Simulation summary

Compound  Symmetry  System  Functional  Remark  Result  measured
rock-salt MgSe  Fm-3m  -  r2SCAN+rVV10  -  E_form -1.47 eV/atom  formation enthalpy = -272 kJ/mol (NaCl type (B1), 298 K)
MnCu₄Sn  F-43m  -  DFT-r2SCAN  -  rigidity modulus 63 GPa; elastic modulus (E) 163 GPa  -
Gd₃Y₁₃O₂₃ (11-3) surface  P1  -  DFT-r2SCAN  may be polar  γ_surf 1.00 J m⁻²  -
PtB  P6₃/mmc  -  DFT-PBEsol  -  volumetric mass density 15.77 g/cm^3; energy above the convex hull of competing phases 239 meV atom⁻¹; DOS(EF) 0.49 per eV per atom  density = 17.253 g/cm³ (X-ray)
LuYMgSnO₆  Pc  -  an optimally tuned hybrid with spin-orbit coupling  -  theoretical band gap 6.71 eV  -
Cu2HfO3  P4/nmm  -  DFT-r2SCAN  -  theoretical direct gap Eg^dir 0.52 eV  -
ScTi₃N₅  Cm  -  r2SCAN+rVV10  -  cell volume per atom 10.8 Å3/atom  -
Pd₃Si  I-4  -  DFT-r2SCAN  -  net magnetic moment μ 0.00 Bohr magnetons per atom  -
TiNbVIn  P4/mmm  -  DFT-r2SCAN  -  theoretical band gap 0.00 eV  -
Hf₂S₅  P4₂/nmc  -  r2SCAN+rVV10  -  E_form -1.28 eV/atom  -
CuScO(AsO₄)  Pnma  -  r2SCAN+U  -  volumetric mass density 4.41 g/cm^3  -
CuCoF₃  P2₁/m  -  r2SCAN+U  -  cell volume per atom 12.3 Å3/atom  -
AgInSn₂As₄  I-4  start: HSE06  G₀W₀@HSE06 with spin-orbit coupling  -  classification margin from one-shot GW 0.02 eV; E_inv (G0W0, negative for inverted bands) 0.02 eV  -
NbSiO₄  I4₁/amd  -  DFT-r2SCAN  -  cell volume per atom 10.7 Å3/atom  -
LiLa3HfTiO9  P1  -  DFT-HSE06  -  theoretical band gap 5.21 eV  -
Cs₄CuAlTe₄  I222  -  the RPA on formation and cohesion (on r2SCAN's orbitals)  -  RPA energy of formation ΔEf -1.07 eV/atom  -
BaSrTi₂O₆ (100) surface  P4/mmm  -  DFT-r2SCAN  -  γ_surf 1.18 J m⁻²  -
Ba5Zr2P3  I4/mmm  -  DFT-r2SCAN  -  largest local moment 0.07 Bohr magnetons; saturation magnetization 0.00 T; unsigned degree of spin polarisation at EF 0.00 %; energy advantage of parallel spin alignment over the best alternative arrangement -25 meV per magnetic atom  -
Ag₃As₂  R-3m  -  r2SCAN+rVV10  -  net magnetic moment μ 0.00 Bohr magnetons per atom  -
Sn₂O  P-1  -  r2SCAN+rVV10  -  E_form -0.84 eV/atom  -
CoScZrO₅  Pbam  -  r2SCAN+U  -  E_form -2.94 eV/atom  -
W10O3N15  Cm  -  DFT-HSE06  -  theoretical direct gap Eg^dir 0.99 eV; energy above the convex hull of competing phases 57 meV atom⁻¹  -
CoNiCu₃  R3m  -  DFT-r2SCAN  -  volumetric mass density 9.19 g/cm^3; energy above the convex hull of competing phases 53 meV atom⁻¹; cohesion energy 4.17 eV/atom; DOS(EF) 0.55 per eV per atom  -
CdMn4Se5  Cmcm  -  r2SCAN+rVV10  -  volumetric mass density 5.95 g/cm^3; energy above the convex hull of competing phases 33 meV atom⁻¹; cohesion energy 3.72 eV/atom  -